Ca8PtN4 [F-43m, No. 216] by DFT-r2SCAN (remark: signs depend on the cell's orientation) => piezoelectric strain coefficient (d14) -19.4 pC/N
MgZrRhAl [F-43m, No. 216], T = 300 K by DFT-r2SCAN => cubic forces at classical thermal displacements percent of harmonic 12, four phonon percent of heat carrying phonons scattering 4, tunnelling percent of conductivity 3
Ba2Ag(PO4)2 [C2/m] by DFT-r2SCAN => mean phonon frequency (Ag) 148 cm-1, mean phonon frequency (Ba) 101 cm-1, mean phonon frequency (P) 622 cm-1, mean phonon frequency (O) 476 cm-1
KErO2 [R-3m], at 600 K by DFT-r2SCAN => cubic forces at classical thermal displacements percent of harmonic 26, four phonon percent of heat carrying phonons scattering 15, tunnelling percent of conductivity 5
Dy2SnS5 [Pbam, No. 55], T = 300 K by DFT-r2SCAN => median free path (heat carriers) 33 nm, median speed (heat carriers) 2.5 km/s, median lifetime (heat carriers) 13 ps
MgInAlO4 [P4_122, No. 91] by DFT-r2SCAN => static dielectric constant 9.6
Cd4TeSeS2 [I-42m, No. 121], T = 300 K by r²SCAN+rVV10 => cubic forces at classical thermal displacements percent of harmonic 24, four phonon percent of heat carrying phonons scattering 29, tunnelling percent of conductivity 2
β-AgVO3 [Cm, No. 8], n-type carriers by r²SCAN + spin-orbit coupling => highest power factor over relaxation time (300 K) 10 ×10¹⁰ W/(m K² s), highest power factor over relaxation time (600 K) 20 ×10¹⁰ W/(m K² s), highest power factor over relaxation time (900 K) 22 ×10¹⁰ W/(m K² s)